Calculated properties

Ge15OsO32 [C2] | r2SCANh (remark: the magnetic order is undecided) | net moment: 0.04 μB/atom
CaMo2S3 [P-1] | DFT (r2SCAN) | net moment: 0.00 μB/atom
Ge3B7As3N7 [P3] | DFT (r2SCAN) | net moment: 0.00 μB/atom
V2W3O14 [Cm] | r2SCAN+D4 | net moment: 0.00 μB/atom
BiBS3 [R-3] | HSE06+D3 | net moment: 0.00 μB/atom
Li8Hf7N12 [C2/m] | DFT-LDA | net moment: 0.00 μB/atom
ordered CdTe0.75S0.25 [Pmm2] | r2SCAN+rVV10 | net moment: 0.00 μB/atom
Nb16Sn5C12 [P63/mmc] | r2SCAN+rVV10 | net moment: 0.00 μB/atom
Mg2GaSbN4 [P2/c] | r2SCAN+rVV10 | net moment: 0.00 μB/atom
Ba3ZnGa [Cmcm] | r2SCAN+rVV10 | net moment: 0.00 μB/atom
Co15Ga16Sn [Fm-3m] | DFT (r2SCAN) (remark: the magnetic order is undecided) | net moment: 0.04 μB/atom
PdPtAg2 [R-3m] | DFT (r2SCAN) | net moment: 0.00 μB/atom
PbHg6As2S2F6 [P3m1] | DFT (r2SCAN) | net moment: 0.00 μB/atom
GdIn6GaSe20 [P21] | DFT (r2SCAN) (remark: the magnetic order is undecided) | net moment: 0.25 μB/atom
CsBa4CuTa2Nb4O20 [Pm] | DFT (r2SCAN) | net moment: 0.00 μB/atom
LiCd2InS4 [C2/m] | HSE06+D3 | net moment: 0.00 μB/atom
Co5GeB2 [I4/mcm] | DFT (r2SCAN) (remark: the magnetic order is undecided) | net moment: 0.00 μB/atom
KTlBa5Nb8O26 [Cm] | DFT (r2SCAN) | net moment: 0.00 μB/atom
CaYFe2O6 [P21/m] | r2SCAN+U | net moment: 0.00 μB/atom
AlV4O8 [R3m] | r2SCAN+U | net moment: 0.00 μB/atom
MgB2C2 [Cmce] | DFT (PBEsol) | net moment: 0.00 μB/atom
CaB [Cmcm] | DFT (r2SCAN) | net moment: 0.00 μB/atom
NaRh5P3 [P4/nmm] | DFT (r2SCAN) | net moment: 0.00 μB/atom
Ti9Pt2C8 [R-3m] | DFT (r2SCAN) | net moment: 0.00 μB/atom
GdBi30CrSe40S8 [P1] | r2SCAN+rVV10 (remark: the magnetic order is undecided) | net moment: 0.05 μB/atom
KBa3Cu8S8 [C2/m] | DFT (r2SCAN) | net moment: 0.00 μB/atom
Y3InSbAsTe2 [R3m] | DFT (r2SCAN) | net moment: 0.00 μB/atom
Na2Ca9Sn3O4 [Cmmm] | r2SCAN+rVV10 | net moment: 0.00 μB/atom
VNiPt2 [I4/mmm] | DFT (r2SCAN) | net moment: 0.00 μB/atom
Co8Al7 [I4/mmm] | DFT (r2SCAN) (remark: the magnetic order is undecided) | net moment: 0.00 μB/atom
Zn5Al18O32 [R3m] | hybrid DFT (HSE06) | net moment: 0.00 μB/atom
TiO2 [Pmmn] | r2SCAN+rVV10 | net moment: 0.00 μB/atom